We ran ωB97M-V//PBE0-D3(BJ) on gaseous PbH2 and found that its ground-state multiplicity is 1.
When an O atom (neighbours Ga at 1.85 Å (which has 4 O), Ga at 1.88 Å (4 O), Zn at 2.05 Å (5 O); 2.89 Å from the defect) at an O vacancy holding one H (charge 0; as H on metal; the missing O was bonded to 1 In and 2 Ga; nearest metals In at 1.7 Å, Ga at 1.8 Å, In at 2.7 Å, Ga at 2.8 Å and Ga at 3.3 Å) in a-InGaZnO (In:Ga:Zn = 1:2:1) is calculated with r2SCAN (remark: a learned potential made the glass; it may ionize in a larger cell; this form is never the stable one in HSE06), the l = 0 component of the spin population in the atom's PAW augmentation sphere is 0.011 electrons and the p-orbital spin population in the atom's PAW sphere is 0.056 electrons.
When stannite Cu2ZnGeTe4 (DFT-r2SCAN optimised crystal structure) is calculated with r²SCAN + Boltzmann transport with a constant mean free path (remark: this method missed its lab check; without dispersion, so weakly bound layers or chains may lie too far apart; its Fermi surface is small, so slight doping could change this greatly; it has a gap, or nearly one, in some functional, so may be no metal; the bands' parts of the mean Hall coefficient nearly cancel, so unequal scattering could change even its sign), the apparent carrier density 1/(e·abs(⟨R_H⟩)) at 295 K is 0.134 ×10²² cm⁻³ and the 295 K Hall mobility per nm of MFP is 0.834 cm²/Vs.
When the He + F system (two neutral atoms in free space) (pair energy minus the sum of the isolated-atom energies, lowest state found) is calculated with scalar-relativistic CCSD(T) (remark: not checked against measurements), the interatomic potential energy U(r) at r = 0.25 Å is 296.1 eV, the interatomic potential energy U(r) at r = 0.3 Å is 191.7 eV, the interatomic potential energy U(r) at r = 0.35 Å is 127.6 eV, the interatomic potential energy U(r) at r = 0.4 Å is 87.07 eV, the interatomic potential energy U(r) at r = 0.45 Å is 60.91 eV and the interatomic potential energy U(r) at r = 0.5 Å is 43.79 eV.
We ran r2SCAN on Pd2 Ta1 (Immm, orthorhombic) (remark: not checked against measurements) and found that its ħ²ω_p² (Drude, E ∥ a) is 41.7 eV², its squared Drude plasma frequency (ħω_p)² along b is 36.5 eV² and its (ħω_p,c)² is 14.7 eV².
When a full inhibitor layer of dichlorodimethylsilane (bound by SiMe2Cl2 + H* → SiC2H6Cl* + HCl) on methylated amorphous SiO2 (a model of SiOCH), with 2.8 Si-CH3 and 1.4 OH per nm² (1.45 nm² cell, 0.7 molecules per nm²) is calculated with r²SCAN+rVV10 (remark: another form might fill its gaps; one patch of a glass that a learned potential made; the slab may have a lower form; this layer may not form), the A_vdW/A_surface, with A_vdW the area covered by the molecules' van der Waals spheres is 0.22, the largest pinhole diameter is 10.3 Å and the mean top-atom height of the adsorbed molecules above the surface is 3.2 Å.
We ran r2SCAN on V_{Ge} in alpha-quartz GeO2 (P3_121, trigonal) (charge-state-specific ground-state geometry) (remark: depends on the cell's size; not checked against measurements) and found that its algebraically smallest eigenvalue of P_ij, the elastic dipole tensor, in the -2 charge state with E_F at the valence-band edge (positive if the crystal expands) is -20.7 eV, its second-largest principal value of the elastic dipole tensor P_ij at q = -2 with the Fermi level at the valence band edge (positive sign for expansion) is -3.0 eV and its largest principal elastic dipole component, q = -2, Fermi level referenced to and set at the VBM (positive sign for lattice dilation) is 0.9 eV.
When the surface reaction cyclo[CH2CH2CH2CHCH](ads) → cyclo[CH2CH2CHCHCH](ads) + H(ads) on RhAl(110) with mixed Al/Rh termination is calculated with r²SCAN+rVV10//rev-vdW-DF2 (remark: the same calculation in rev-vdW-DF2 missed its lab check), the transition-state energy relative to the adsorbed reactant is 0.80 eV and the TS energy vs. gas-phase reactant is -0.59 eV.
We ran transition-state theory on rev-vdW-DF2//r²SCAN+rVV10 on the reaction [Cl]* + Ru(EtCp)2 → EtCp* + [Cl]Ru(EtCp) (Ru(EtCp)2 = bis(ethylcyclopentadienyl)ruthenium) at a full inhibitor layer of dichlorodimethylsilane (bound by SiMe2Cl2 → SiC2H6Cl* + Cl*; 1.7 per nm²) on pristine (100) surface of TiN (cell footprint 1.78 nm², gas pressure set to 10 Pa) (remark: not checked against measurements; no saddle was found; the products lie above the transition state; with estimated vibrations) and found that its lg of the reactive collision probability at the surface at 250 °C is -31.2.
When H2O adsorbed on the β-Si3N4(0001) surface bearing 6.0 Cl and 6.0 NH groups per nm² (associative (non-dissociative) adsorption at 0.67 nm⁻²) is calculated with r²SCAN+rVV10 (remark: not checked against measurements; at best metastable, as a reacted form is lower in r2SCAN+rVV10), the adsorption energy, negative when adsorption is favourable is -0.18 eV.
We ran PBEsol on HSE06 geometries on a Cl_{O}-V_{Al} pair in alpha-Al2O3 (charge +1, spin 1/2, about C1 symmetry, nucleus: Al with 6 O at 1.81 to 2.01 Å, 1.92 Å from the atom with the most spin) (remark: the ground state is unsure) and found that its ²⁷Al nuclear quadrupole coupling constant (NQCC) is -5.31 MHz and its ∫(ρ↑ − ρ↓) dV over the atom's Voronoi cell is -0.003 electrons.
We ran r2SCAN on Al-terminated θ-CuAl2(110) with a flat, clean surface (cut with its top layer 1.35 Å above the next (Al) layer, termination variant 1, primitive surface cell) (remark: not checked against measurements) and found that its share of reflected electrons that change band is 0.16.
We ran r²SCAN+rVV10//rev-vdW-DF2 on the elementary step CHCHCHCCH* + * → CHCHCH* + CHC* on Al-terminated RuAl(100) (remark: not checked against measurements) and found that its energy change of the surface reaction, each species adsorbed on its own is 0.75 eV.
We ran r²SCAN+rVV10 on acetone adsorbed on W(110), with half a layer of O in threefold hollows (2×1) (associative (non-dissociative) adsorption at 0.88 nm⁻²) and found that its E_def,surf is 0.11 eV, its adsorbate preparation energy is 0.16 eV, its interaction energy of the deformed adsorbate and surface is -1.52 eV and its nonlocal dispersion contribution to the adsorption energy is -0.40 eV.
We ran r²SCAN + T-matrix and Boltzmann transport on C on Sb's site in AlSb (F-43m) (charge -1, no free-carrier scattering) (remark: this method missed its lab check on dopants that give free carriers; the defect's scattering is probably a little low) and found that its lattice thermal conductivity κ_L (300 K, 1e17 defects/cm³) is 62.5 W/(m·K), its κ_L at 300 K with 1 × 10¹⁸ defects/cm³ is 60.1 W/(m·K), its κ_lat(300 K) at a defect concentration of 1×10¹⁹ cm⁻³ is 47.3 W/(m·K), its lattice heat conductivity for 1 × 10²⁰ defects per cubic centimetre at 300 K is 24.5 W/(m·K) and its κ_L at 300 K with 1 × 10²¹ defects/cm³ is 9.23 W/(m·K).
When W((CH3)3CN) adsorbed on Si-terminated tetragonal WSi2(112) is calculated with optB88-vdW//rev-vdW-DF2 (remark: the same calculation in rev-vdW-DF2 missed its lab check), the formation energy taking W(s), CH4(g), NH3(g) and H2(g) as the reference states is 2.20 eV.
We ran HSE06 on Rh1 Sn1 Y1 (P-62m, hexagonal) (DFT-r2SCAN optimised crystal structure) and found that its Fermi velocity averaged over the Fermi surface is 5.59 ×10⁵ m/s.
When the gas-phase reaction HfCl4 + SiH3OH → Hf(OSiH3)Cl3 + HCl (second reactant: a molecular model of a lone silanol, in its smallest model; surface modeled: silica) is calculated with transition-state theory with Eckart tunneling on ωB97M-V//ωB97X-D3(BJ) (remark: not checked against measurements), the log₁₀ of the second-order rate constant (cm³ molecule⁻¹ s⁻¹) in the infinite-pressure limit at 100 °C is -13.7, the log₁₀ of the second-order rate constant (cm³ molecule⁻¹ s⁻¹) in the infinite-pressure limit at 200 °C is -13.8, the log₁₀ of the second-order rate constant (cm³ molecule⁻¹ s⁻¹) in the infinite-pressure limit at 300 °C is -13.8 and the log₁₀ of the second-order rate constant (cm³ molecule⁻¹ s⁻¹) in the infinite-pressure limit at 400 °C is -13.9.
When the reaction C2H4(g) → C2H4* (addition to dangling bonds; one C atom bonds to each site) at neighbouring atoms of two dimers in one row (bare Ge and bare Ge) on clean Ge(001)-2×1 (2.56 nm² cell) is calculated with rev-vdW-DF2//r²SCAN+rVV10 (remark: r2SCAN+rVV10 missed its lab check on barriers), the forward reaction barrier from the adsorbed state is 0.32 eV, the transition-state energy relative to the separated reactants is -0.25 eV and the backward reaction barrier is 0.63 eV.
We ran DD-RSH-CAM on substitutional vanadium on the Cd site in zinc-blende CdTe (remark: this method missed its lab check on levels) and found that its ZPL (e⁻ capture at q = +1) is 1.51 eV, its reorganisation energy λ for electron capture by a centre of charge +1 is 0.32 eV, its average vibrational quantum for electron capture by a centre of charge +1 is 16 meV, its lower bound on the Huang–Rhys factor S for electron capture in charge state +1 is 19.8, its classical barrier for nonradiative electron capture in the +1 charge state is 1.10 eV and its emission maximum assuming radiative electron capture by a center of charge +1 is 1.19 eV.
We ran ωB97X-D3(BJ) on gaseous PtI2⁺ (doublet, cation of: platinum diiodide) (remark: the ion may have a lower form) and found that its Hirshfeld charge of the platinum atom is 0.43 e, its least positive Hirshfeld partial charge among the iodine atoms is 0.19 e, its max. Hirshfeld charge on one I atom is 0.38 e, its Hirshfeld atomic spin population of platinum is 0.36, its min. Hirshfeld spin on one I atom is 0.09 and its highest Hirshfeld spin population among the iodine atoms is 0.55.
When an isolated slab with 6 metal-atom layers built from bulk antipolar Pbca ZrO2 in the (100) orientation (-3% biaxially strained bare slab, indexed to a 10.1 × 5.3 × 5.1 Å cell) is calculated with HSE06 on r²SCAN+rVV10 geometries (remark: not checked against measurements), the surface formation energy (mean of both faces, relative to the equally strained crystal) is 1.78 J/m², the formation energy from unstrained monoclinic (P21/c) bulk is 595.8 meV per cation, the energy of the bulk counterpart under the same strain above the strain-free bulk P21/c phase is 129.1 meV per cation and the magnitude of the vacuum-level offset between the two faces is 0.01 eV.
We ran r2SCAN on polar orthorhombic (Pca21) HfO2 with Al on 6.25% of the cation sites and compensating vacancies on 1.56% of the O sites ((001) thin film, in-plane biaxial strain -3%, one Hf30Al2O63 quasirandom supercell, homogeneous ferroelectric switching with the path passing through the tetragonal polymorph) (remark: the same calculation in r2SCAN+rVV10 missed its lab check; real films switch at far lower fields) and found that its forward intrinsic coercive field (maximum-slope estimate from the switching path) is 15.4 MV/cm and its E_c (intrinsic, max. path slope, backward) is 14.0 MV/cm.
When chlorine incorporated in place of oxygen in an amorphous In-Zn-O network (In-to-Zn ratio of 1 to 5) (on the site of a host O formerly bound to Zn (1.96 Å), Zn (1.99 Å), Zn (2.01 Å) and Zn (2.09 Å)) is calculated with HSE06 (relaxed in HSE06) (remark: a learned potential made the glass; not checked against measurements; one site in one model), the O-vacancy filling reaction energy vs. ½Cl2 (q_empty = 0, q_filled = +1, E_F at CBM, favorable below zero) is -1.80 eV and the O-vacancy filling reaction energy vs. ½Cl2 (q_empty = +2, q_filled = +1, E_F at CBM, favorable below zero) is -1.23 eV.
When aqueous-phase Si–N bond breaking by HF in silicon nitride modeled by the Si(NH2)2F-NH2 cluster (3 extra explicit H2O, [etchant] = 1 M, associative alternative to the lowest pathway found) is calculated with LC-ωPBE-D3(BJ)/SMD//B3LYP-D4 (remark: this method missed its lab check; ωB97M-V's Si-N barriers are far below those from measured etch rates), the ΔG‡(25 °C, largest rise from reactants or any earlier minimum) is 45.9 kJ mol⁻¹.
We ran HSE06 on r²SCAN geometries on an O atom (bonded to 2 Ga and 1 Zn; 3.53 Å from the defect) at an O vacancy (charge 0; the missing O was bonded to 2 In and 2 Zn; nearest metals In at 1.4 Å, Zn at 2.0 Å, Zn at 2.0 Å, Zn at 3.3 Å and Ga at 3.3 Å) in amorphous InGaZnO4 cooled from the melt at 270 K/ps (remark: such values missed their lab check; a learned potential made the glass; the structure isn't a minimum in HSE06; includes a lasting rearrangement of the glass) and found that its ¹⁷O C_Q is 5.72 MHz.
When the Sr + Ir system (two neutral atoms in free space) (pair energy minus the sum of the isolated-atom energies, lowest state found) is calculated with scalar-relativistic Hartree-Fock (remark: not checked against measurements; lacks spin-orbit coupling, which matters here), the interatomic potential energy U(r) at r = 1.1 Å is 146.5 eV, the interatomic potential energy U(r) at r = 1.2 Å is 92.06 eV, the interatomic potential energy U(r) at r = 1.3 Å is 58.10 eV, the interatomic potential energy U(r) at r = 1.4 Å is 36.61 eV, the interatomic potential energy U(r) at r = 1.5 Å is 22.99 eV and the interatomic potential energy U(r) at r = 1.6 Å is 14.45 eV.
We ran LAK + Landauer transport on a Σ5 (001) twist bicrystal of bcc Mo with P at the interface (Mo-site substitution, solute areal density 1.01 nm⁻²) (remark: the same calculation in r2SCAN missed its lab check on pure metals' clean boundaries; may not be converged) and found that its solute contribution to the specific grain boundary resistance is 0.020 fΩ m², its area-normalized resistance is 1.21 fΩ m², its average electron reflection coefficient is 59.1 % and its Landauer–Büttiker conductance per unit area is 0.4894 ×10¹⁵ S/m².
We ran ωB97M-V//ωB97X-D3(BJ) on the gas-phase ion-pair formation e⁻ + B(CH2Ph)Cl2 → B(CH2Ph)Cl⁺ (rearranged) + Cl⁻ + e⁻ (remark: not checked against measurements) and found that its 0 K thermochemical limit for the reaction is 7.81 eV.
We ran r²SCAN+rVV10 on dichlorobis(cyclopentadienyl)hafnium adsorbed on native oxide of tungsten, modeled as amorphous WO3 with 4.1 OH per nm² (surface cell area 1.46 nm²) (remark: not checked against measurements; one patch of a glass that a learned potential made) and found that its adsorption energy for molecular (undissociated) adsorption, negative if favourable is -1.01 eV.
When one NH3 molecule in amorphous SiBCN containing 8 atomic percent hydrogen (modeled as Si28B24N54C8H10) (at rest in the lowest-energy site of one cell, centered 1.95 Å from the nearest atom of the pristine glass, shortest contact N–B 1.61 Å) is calculated with r²SCAN+rVV10 (remark: the glass is a bond-switching model; for the intact gas, which may also react with the glass), the rigid-host harmonic frequency ω of guest mode 7 (in descending order of frequency) is 960 cm⁻¹, the rigid-host harmonic frequency ω of guest mode 8 (in descending order of frequency) is 900 cm⁻¹, the rigid-host harmonic frequency ω of guest mode 9 (in descending order of frequency) is 540 cm⁻¹, the rigid-host harmonic frequency ω of guest mode 10 (in descending order of frequency) is 480 cm⁻¹, the rigid-host harmonic frequency ω of guest mode 11 (in descending order of frequency) is 360 cm⁻¹ and the rigid-host harmonic frequency ω of guest mode 12 (in descending order of frequency) is 270 cm⁻¹.
We ran r2SCAN on a Si_{Hf}-H_{i} pair in ordered Hf0.5Zr0.5O2 (Pc, monoclinic) (polar orthorhombic phase, Hf and Zr in alternate (001) planes, charge -1, C1 symmetry, local vibrational mode: the 5th highest of 6, mainly a stretch of O-Si) (remark: its lab check passed, but had no case like this) and found that its harmonic vibrational frequency is 847 cm⁻¹, its wavenumber ν̃ in the harmonic approximation (Si-30 replacing Si-28 on the defect's Si site) is 840 cm⁻¹ and its harmonic frequency ω with an O atom 1.66 Å away from the defect's Si labeled as ¹⁸O instead of ¹⁶O is 817 cm⁻¹.